Calculated properties

Q: What does DFT (r2SCAN) give for the (103) surface of Y5AsS4 (Immm, orthorhombic)?
A: The work function is 2.53 eV.

Task: estimate the DFT (r2SCAN) result for the (101) surface of Hf2Ni (I4/mcm, tetragonal) (no spin).
Answer: work function 3.69 eV

Task: estimate the DFT (r2SCAN) result for the (10-10) surface of Sc3TaN4 (P63/mmc).
Answer: work function 2.92 eV

Task: estimate the DFT (r2SCAN) result for the (10-10) surface of YHf3N4 (P6_3/mmc, hexagonal).
Answer: work function 2.96 eV

Q: What does DFT (r2SCAN) give for the (10-10) surface of Sc6TcBi2 (P-62m, hexagonal)?
A: The work function is 3.18 eV.

Q: What does DFT (r2SCAN) give for the (110) surface of WSi (P2_13, cubic)?
A: The work function is 4.87 eV.

Q: What does DFT (r2SCAN) give for the (100) surface of Zr3Os (I-42m, tetragonal)?
A: The work function is 3.53 eV.

Q: What does DFT (r2SCAN) give for the (11-1) surface of Ca2Pd2In (C2/c, monoclinic)?
A: The work function is 3.27 eV.

Task: estimate the DFT (r2SCAN) result for the (103) surface of Sc4Zn (I4/mmm, tetragonal).
Answer: work function 3.62 eV

Task: estimate the DFT (r2SCAN) result for the (01-15) surface of Er2Fe3Al (R-3m, rhombohedral).
Answer: work function 3.46 eV

Task: estimate the DFT (r2SCAN) result for the (012) surface of Zr2NiSi (P2_1/m, monoclinic) (no spin).
Answer: work function 4.11 eV

Q: What does DFT (r2SCAN) give for the (101) surface of TaNb12Al3 (Pmmm)?
A: The work function is 4.13 eV.

Q: What does DFT (r2SCAN) give for the (10-10) surface of TcIr3 (P6_3/mmc, hexagonal)?
A: The work function is 5.35 eV.

Q: What does DFT (r2SCAN) give for the (210) surface of orthorhombic Fe3B (Pnma)?
A: The work function is 3.74 eV.

Task: estimate the DFT (r2SCAN) result for the (201) surface of Sc3GaS (Pnma, orthorhombic).
Answer: work function 3.27 eV

Task: estimate the DFT (PBEsol) result for the (101) surface of CaMg4Zn (Pmma, orthorhombic).
Answer: work function 3.24 eV

Q: What does DFT (r2SCAN) give for the (211) surface of B2 MnZn (Pm-3m, cubic)?
A: The work function is 4.33 eV.

Q: What does DFT (r2SCAN) give for the (310) surface of α-W?
A: The work function is 4.07 eV.
In the lab, it shows a work function of 4.5 eV ((310) face, cold field emitter).

Task: estimate the DFT (r2SCAN) result for the (100) surface of MnCoAs (Pnma, orthorhombic).
Answer: work function 3.71 eV

Task: estimate the DFT (r2SCAN) result for the (010) surface of ZrBi (Cmcm, orthorhombic).
Answer: work function 4.33 eV

Q: What does DFT-LDA give for the (100) surface of NdFeGe2 (P2_1/m, monoclinic) (no spin)?
A: The work function is 3.25 eV.

Q: What does DFT (r2SCAN) give for the (310) surface of MgIn5S8 (F-43m)?
A: The work function is 4.20 eV.

Q: What does DFT (r2SCAN) give for the (21-31) surface of Ce6ScO12 (R-3, rhombohedral)?
A: The work function is 3.36 eV.

Task: estimate the DFT (r2SCAN) result for the (010) surface of Y2HgTe (Cmcm).
Answer: work function 3.31 eV